| compound | symmetry | functional | high-frequency dielectric constant ε∞ (r2SCAN) |
|---|---|---|---|
| TlSbF₆ | R-3 | DFT (r2SCAN) | 2.42 |
| CuAlSeS | I2₁2₁2₁ | DFT (r2SCAN) | 6.38 |
| ZnSc3InGa4TiO15 | C2/m | DFT (r2SCAN) | 4.03 |
| AgInSi₂As₄ | I-4 | DFT (r2SCAN) | 13.55 |
| GaAl₆Sb₇ | P6₃ | DFT (r2SCAN) | 10.46 |
| SrCa₂GeS₄ | P2₁/c | DFT (r2SCAN) | 5.48 |
| AgBe₂AlO₄ | R-3m | DFT (r2SCAN) | 4.45 |
| LiBTeO₅ | P-1 | DFT (r2SCAN) | 3.50 |
| Sr2Mg2ON2 | R-3m | DFT (r2SCAN) | 4.68 |
| Li₄Ca₃Si₂N₆ | C2/m | DFT (r2SCAN) | 4.59 |
| Zr₂Sb₂O₇ | C2/c | DFT (r2SCAN) | 5.18 |
| Rb2Y3BO4N2 | R-3m | DFT (r2SCAN) | 3.68 |